First-principles data

crystal	system	theory	remark	result
metal-ferroelectric-metal stack of (111)-oriented Pca2_1 Hf₀.₅Zr₀.₅O₂ and Ir(111) electrodes at zero bias	6 cation planes thick, ordered alloy, fcc Ir strained to fit the film, abrupt single-domain model, polarization counted from cubic fluorite, with 1 O added for each outermost cation at its top interface, polarized toward the top interface	LDA on r2SCAN+rVV10 geometries	the same calculation in HSE06 missed its lab check	electron barrier (interface that the polarization points away from) 1.85 eV; electron barrier (interface that the polarization points toward) 2.68 eV; hole barrier (interface that the polarization points away from) 2.12 eV; hole barrier (interface that the polarization points toward) 1.29 eV
wurtzite-structured Al₀.₈₆Sc₀.₁₄N(0001) thin film with nitrogen-terminated MoN(0001) top and bottom electrodes shorted together	8 cation planes thick, ordered alloy with zigzag chains of the rarer cation, NiAs-type MoN strained to fit the film, abrupt single-domain model	LDA on r2SCAN+rVV10 geometries	the same calculation in HSE06 missed its lab check; an electrode reconstructed; sensitive to spin	electron barrier (interface that the polarization points away from) 2.31 eV; electron barrier (interface that the polarization points toward) 2.97 eV; hole barrier (interface that the polarization points away from) 1.05 eV; hole barrier (interface that the polarization points toward) 0.39 eV
W/o-Hf₀.₅Zr₀.₅O₂/W stack in short circuit ((001)-oriented Pca2_1 film, (110)-oriented metal)	8 cation planes thick, ordered alloy, bcc W strained to fit the film, abrupt single-domain model, polarization counted from cubic fluorite, with Mo in place of the metal of the electrode's first plane at its top interface, polarized toward the top interface	LDA on r2SCAN+rVV10 geometries	the same calculation in HSE06 missed its lab check	electron barrier (interface that the polarization points away from) 1.22 eV; electron barrier (interface that the polarization points toward) 1.31 eV; hole barrier (interface that the polarization points away from) 2.78 eV; hole barrier (interface that the polarization points toward) 2.69 eV
capacitor stack at 0 V (film: wurtzite Ga₀.₆₇Sc₀.₃₃N (0001), both electrodes: Re (0001))	8 cation planes thick, ordered alloy with zigzag chains of the rarer cation, hcp Re strained to fit the film, single domain	RPBE on r2SCAN+rVV10 geometries	the same calculation in HSE06 missed its lab check; an interface reacted	electron barrier (interface that the polarization points away from) 1.41 eV; electron barrier (interface that the polarization points toward) 1.54 eV; hole barrier (interface that the polarization points away from) 1.73 eV; hole barrier (interface that the polarization points toward) 1.60 eV
tetragonal (P4mm) PbTiO₃(001) sandwiched between short-circuited Pt(001) electrodes	17 cation planes thick, ending in PbO, fcc Pt strained to fit the film, abrupt single-domain model, with Ba in place of all the outermost cations at its top interface, polarized away from the top interface	HSE06 band edges on the r2SCAN+rVV10 line-up	this method missed its lab check	electron barrier (interface that the polarization points away from) 2.03 eV; electron barrier (interface that the polarization points toward) 1.41 eV; hole barrier (interface that the polarization points away from) 0.90 eV; hole barrier (interface that the polarization points toward) 1.52 eV
Au(001)/PbTiO₃(001)/SrRuO₃(001) capacitor, listed top to bottom, with SrO-ended SrRuO₃ and tetragonal P4mm PbTiO₃, in short circuit	17 cation planes thick, ending in TiO2, cubic perovskite SrRuO3 and fcc Au strained to fit the film, abrupt single-domain model, polarized away from the top interface, reached by spontaneous reversal from the opposite polarity	PBEsol on r2SCAN+rVV10 geometries	the same calculation in HSE06 missed its lab check; the top electrode is strained by up to 5.7%; sensitive to the k-mesh; carriers spilled into the film in r2SCAN+rVV10, so barriers and fields reflect a pinned band edge, not the interface	electron barrier (interface that the polarization points away from) 0.79 eV; electron barrier (interface that the polarization points toward) -0.30 eV; hole barrier (interface that the polarization points away from) 0.82 eV; hole barrier (interface that the polarization points toward) 1.91 eV
shorted capacitor of polar (Pca21) Hf0.5Zr0.5O2 (001) on Ti-ended TiN(111) and under Ta-ended TaN(111)	8 cation planes thick, ordered alloy, rock-salt TiN and rock-salt TaN strained to fit the film, abrupt single-domain model, polarization counted from cubic fluorite, polarized away from the top interface	spin-polarized r2SCAN+rVV10 on geometries relaxed without spin	the same calculation in HSE06 missed its lab check; an electrode reconstructed; the film became distorted at an interface	electron barrier (interface that the polarization points away from) 0.99 eV; electron barrier (interface that the polarization points toward) 0.35 eV; hole barrier (interface that the polarization points away from) 3.59 eV; hole barrier (interface that the polarization points toward) 4.23 eV
a shorted capacitor of tetragonal (P4mm) PbZr0.5Ti0.5O3 (001) between Rh-ended RhAl(001) electrodes	16 cation planes thick, ending in (Zr,Ti)O2 below and PbO above, ordered alloy, CsCl-type RhAl strained to fit the film, abrupt single-domain model, polarized toward the top interface	LDA on r2SCAN+rVV10 geometries	the same calculation in HSE06 missed its lab check; the electrode is strained by up to 5.2%	electron barrier (interface that the polarization points away from) 1.23 eV; electron barrier (interface that the polarization points toward) 0.79 eV; hole barrier (interface that the polarization points away from) 1.11 eV; hole barrier (interface that the polarization points toward) 1.55 eV
a shorted capacitor of polar (Pca21) Hf0.5Zr0.5O2 (111) between Pt(111) electrodes	6 cation planes thick, ordered alloy, fcc Pt strained to fit the film, abrupt single-domain model, polarization counted from cubic fluorite, with Y in place of all the outermost cations and 1/2 O removed for each outermost cation at its top interface, polarized toward the top interface	RPBE on r2SCAN+rVV10 geometries	the same calculation in HSE06 missed its lab check; an electrode reconstructed	electron barrier (interface that the polarization points away from) 2.13 eV; electron barrier (interface that the polarization points toward) 2.47 eV; hole barrier (interface that the polarization points away from) 1.94 eV; hole barrier (interface that the polarization points toward) 1.60 eV
a shorted capacitor of polar (Pca21) Hf0.5Zr0.5O2 (111) between Ru(0001) electrodes	6 cation planes thick, ordered alloy, hcp Ru strained to fit the film, abrupt single-domain model, polarization counted from cubic fluorite, with Zn in place of all the outermost cations and 1 O removed for each outermost cation at its top interface, polarized toward the top interface	HSE06 band edges on the r2SCAN+rVV10 line-up	this method missed its lab check	electron barrier (interface that the polarization points away from) 2.27 eV; electron barrier (interface that the polarization points toward) 3.03 eV; hole barrier (interface that the polarization points away from) 3.46 eV; hole barrier (interface that the polarization points toward) 2.71 eV
a shorted capacitor of polar (Pca21) Hf0.5Zr0.5O2 (001) between Mo(110) electrodes	8 cation planes thick, ordered alloy, bcc Mo strained to fit the film, abrupt single-domain model, polarization counted from cubic fluorite, with Zn in place of all the outermost cations and 1 O removed for each outermost cation at its top interface, polarized toward the top interface	r2SCAN+rVV10	the same calculation in HSE06 missed its lab check; the film became distorted at an interface	electron barrier (interface that the polarization points away from) 1.63 eV; electron barrier (interface that the polarization points toward) 1.68 eV; hole barrier (interface that the polarization points away from) 2.94 eV; hole barrier (interface that the polarization points toward) 2.89 eV
(001)-oriented polar orthorhombic Hf₀.₅Zr₀.₅O₂ (space group Pca2_1) between short-circuited titanium-terminated TiN(111) electrodes	8 cation planes thick, ordered alloy, rock-salt TiN strained to fit the film, abrupt single-domain model, polarization counted from cubic fluorite, with 1 O added for each outermost cation at its top interface, polarized away from the top interface	PBEsol on r2SCAN+rVV10 geometries	the same calculation in HSE06 missed its lab check; the film became distorted at an interface	electron barrier (interface that the polarization points toward) 0.28 eV